Calculated properties

V3Ru4Ni (I4/mmm, No. 139) by SevenNet-l3i5 (machine-learned potential) → formation energy -0.2 eV/atom
CdO (Fm-3m) by hybrid DFT (HSE06) → electronic DOS in a window of about ±0.4 eV centered on the Fermi energy 0.009 states/eV per atom
(100)-oriented Mg2HgZnS4 surface (I-42m, No. 121), 8.5 Å film by HISS+SOC (remark: doubtful: it includes the strain energy of another functional's geometry) → E_surf 1.1 J m-2
Mg2CoZn3 (R-3m, No. 166), neutral Zn-on-Mg antisite (Zn_Mg), 24-atom cell by DFT (r2SCAN) → mean outward NN displacement Δr around the defect -0.017 angstrom, max. displacement of host atoms 0.060 angstrom
LaNi6Cu6 (C2/m, No. 12), Au dopant on a Ni site (Au_Ni) (12-fold site), 1 in 12 by AM05 → electronic DOS in a window of about ±0.4 eV centered on the Fermi energy 0.797 states/eV per atom
Ti2Pd2InSb (Fdd2, No. 43), neutral Ti interstitial (Ti_i), 24-atom cell, from the pure elements by N12 (remark: doubtful: it includes the strain energy of another functional's geometry) → defect formation enthalpy ΔH_f -0.2 eV
Pd2AuBi (Fm-3m, No. 225), Si dopant on a Bi site (Si_Bi), 1 in 8 by DFT-PBEsol (remark: doubtful) → substitutional energy -0.7 eV
Zr3RhN (Cmcm), (110) surface, 9.4 Å film by DFT-PBEsol → electronic DOS in a window of about ±0.2 eV centered on the Fermi energy 0.848 states/eV per atom